## GaBPSb (I212121)
PBEsol results
Debye temperature (elastic): 427.9 K

## MgHf2Zr (P4mm)
PBEsol results
Debye temperature (elastic): 253.1 K

## Na2AsPS4 (P1)
LDA results
Debye temperature (elastic): 235.9 K

## CsLiMgTe2 (I-4m2)
PBEsol results
Debye temperature (elastic): 177.0 K

## Sr6N2BiSb (Fm-3m)
LDA results
Debye temperature (elastic): 308.1 K

## LiLaYC3O9F (P3m1)
SevenNet-l3i5 (machine-learned potential) results
Debye temperature (elastic): 441.1 K

## Cu2GaBS4 (I-4)
PBEsol results
Debye temperature (elastic): 442.2 K

## PbPtWO6 (P312)
PBEsol results
Debye temperature (elastic): 290.5 K

## TiCuZnAl (F-43m)
PBEsol results
Debye temperature (elastic): 399.3 K

## Ti6CdCu2 (Fmmm)
MACE-MPA-0 (machine-learned potential) results
Debye temperature (elastic): 343.4 K

## Be2Zn3S2Te3 (R3m)
PBEsol results
Debye temperature (elastic): 292.9 K

## Ba3S2Se (P-3m1)
PBEsol results
Debye temperature (elastic): 238.6 K

## KTlS (P21/m)
LDA results
Debye temperature (elastic): 156.4 K

## ordered AlP0.25As0.5Sb0.25 (Pmm2)
PET-OMAD-S (machine-learned potential) results
Debye temperature (elastic): 357.4 K

## Sc2Ru2Al (Immm)
HSE06 results
Debye temperature (elastic): 307.6 K

## MoIr5 (Cmmm)
HSE06 results
Debye temperature (elastic): 464.8 K